Simulation summary

[vdW-DF-C09] Ba2LaNbO6 in C2/m, No. 12, +2% uniaxial deformation along [010]: ΔE vs. the undeformed cell = 2.822 meV atom⁻¹, uniaxial normal stress (compression negative) = 2.786 GPa
[r2SCAN+rVV10] W2CrSe4Te2 in P3m1, No. 156, -2.4% uniaxial deformation along [0001] (remark: not the ground state; doubtful): ΔE vs. the undeformed cell = 1.933 meV atom⁻¹, uniaxial normal stress (compression negative) = -1.240 GPa
[DFT (r2SCAN)] MgCd2Be2Te5 in I-4m2, No. 119, shear strain of +1.12% between the [001] and [110] directions: ΔE vs. the undeformed cell = 0.266 meV atom⁻¹, shear stress = 0.258 GPa
[Tersoff (force field)] GeSi3 in Cc, +3% uniaxial strain along [100], other dimensions held: ΔE vs. the undeformed cell = 7.681 meV atom⁻¹, uniaxial normal stress (compression negative) = 4.255 GPa
[r2SCAN+D3(BJ)] ordered Mg0.75Cd0.25O in Pmmm, No. 47, -0.75% uniaxial deformation along [100]: ΔE vs. the undeformed cell = 0.494 meV atom⁻¹, uniaxial normal stress (compression negative) = -2.071 GPa
[DFT (r2SCAN)] wurtzite ZnS in P63mc, +2% biaxial strain in the (10-10) plane: ΔE vs. the undeformed cell = 6.675 meV atom⁻¹, average in-plane stress (tensile positive) = 2.815 GPa
[DFT-PBEsol] Zn2Sn2As3Sb in C2, -0.8% biaxial strain in the (001) plane: ΔE vs. the undeformed cell = 1.035 meV atom⁻¹, average in-plane stress (tensile positive) = -0.791 GPa
[BEEF-vdW] Cd4SSe2Te in R3m, No. 160, +1% isotropic strain within the (10-10) plane: ΔE vs. the undeformed cell = 0.865 meV atom⁻¹, average in-plane stress (tensile positive) = 0.588 GPa
[r2SCAN+D3(BJ)] In3GaSbAs3 in Amm2, +3.6% biaxial strain in the (100) plane: ΔE vs. the undeformed cell = 24.81 meV atom⁻¹, average in-plane stress (tensile positive) = 3.813 GPa
[DFT (r2SCAN)] tetragonal silicon disulfide, +2.25% uniaxial deformation along [110]: ΔE vs. the undeformed cell = 0.960 meV atom⁻¹, uniaxial normal stress (compression negative) = 0.679 GPa
[BLYP] Cs2SrF4 in I4/mmm, No. 139, -1% isotropic strain within the (001) plane: ΔE vs. the undeformed cell = 0.971 meV atom⁻¹, average in-plane stress (tensile positive) = -0.598 GPa
[DFT (r2SCAN)] Ag3NbS2TeSe in Cm, No. 8, -2% isotropic strain within the (001) plane: ΔE vs. the undeformed cell = 4.418 meV atom⁻¹, average in-plane stress (tensile positive) = -1.259 GPa
[DFT (r2SCAN)] CsAuMgTe2 in Cmme, No. 67, +1.5% isotropic strain within the (010) plane: ΔE vs. the undeformed cell = 1.370 meV atom⁻¹, average in-plane stress (tensile positive) = 0.392 GPa
[DFT (r2SCAN)] CdHgZn2Se4 in P3m1, +6.75% shear strain between [11-20] and [1-100]: ΔE vs. the undeformed cell = 6.697 meV atom⁻¹, shear stress = 1.228 GPa
[DFT (r2SCAN)] Ga2Al3PSb4 in R3m, No. 160, shear strain of +1.5% between the [0001] and [11-20] directions: ΔE vs. the undeformed cell = 0.610 meV atom⁻¹, shear stress = 0.477 GPa
[DFT-PBEsol] CsCuS in Cmcm, +2.4% uniaxial strain along [010], other dimensions held: ΔE vs. the undeformed cell = 1.859 meV atom⁻¹, uniaxial normal stress (compression negative) = 0.732 GPa